Simulation summary

crystal  space group  case  method  result  measured
orthorhombic KEu₂GaP₂  Ibam  -  PBE+U  lattice constant a 6.406 Å; lattice constant b 16.59 Å; lattice constant c 6.138 Å  -
GeSi3C3Sn  Cm  +1.5% biaxial strain in the (001) plane  r2SCAN meta-GGA  lattice constant a 12.92 Å; lattice constant b 3.406 Å; lattice constant c 5.912 Å; density 4.507 g/cm³; mean distance to the nearest neighbour 1.986 Å; shortest distance from Si to its first shell of neighbours 1.887 Å  -
trigonal HfTaMoC₃  P3̄m1  -0.75% uniaxial deformation along [112̄0]  r2SCAN meta-GGA  lattice constant a 3.176 Å; lattice constant c 15.51 Å; density 12.10 g/cm³; mean distance to the nearest neighbour 2.219 Å; shortest distance from Ta to its first shell of neighbours 2.223 Å; longest distance from Ta to its first shell of neighbours 2.236 Å  -
hexagonal TaRuC₂  P6̄m2  at 3 GPa  GGA-PBEsol  lattice constant a 3.017 Å; lattice constant c 5.175 Å; density 12.45 g/cm³; mean distance to the nearest neighbour 2.150 Å; mean distance from the Ru site to its 6 nearest neighbours 2.129 Å  -
beta-Ge₃N₄  -  biaxially strained by -3.6% in the (0001) plane  GGA-PBEsol  lattice constant a 7.767 Å; lattice constant c 3.147 Å; density 5.533 g/cm³; mean distance to the nearest neighbour 1.804 Å; shortest distance from N to its first shell of neighbours 1.794 Å; longest distance from N to its first shell of neighbours 1.825 Å  unstrained Ge3N4 (hexagonal): density 5.25 g/cm³ (powder, 298 K); unstrained Ge3N4 (β, P63/m): a = 8.038, c = 3.074 Å
fluorite CdF₂  -  biaxially strained by +2% in the (111) plane  GGA-PBE  lattice constant a 5.518 Å; density 5.954 g/cm³; mean distance to the nearest neighbour 2.329 Å; shortest distance from Cd to its first shell of neighbours 2.329 Å; longest distance from Cd to its first shell of neighbours 2.409 Å; strain normal to the (111) plane -2.595 %  unstrained CdF2 (Fm-3m): density 6.33 g/cm³ (298 K); unstrained CdF2 (fluorite, Fm-3m): a = 5.389 Å
W₃S₅Se  -  atomically thin sheet  GGA-PBEsol  lattice constant a 3.166 Å; lattice constant b 16.44 Å; mean distance to the nearest neighbour 2.411 Å; height between the outermost atoms 3.312 Å  -
rhombohedral Ti₄Pt₃NiGe₄  R3m  biaxially strained by +3% in the (0001) plane  r2SCAN meta-GGA  lattice constant a 4.278 Å; lattice constant c 39.89 Å; density 8.869 g/cm³; mean distance to the nearest neighbour 2.521 Å; shortest distance from Ni to its first shell of neighbours 2.401 Å; longest distance from Ni to its first shell of neighbours 2.572 Å  -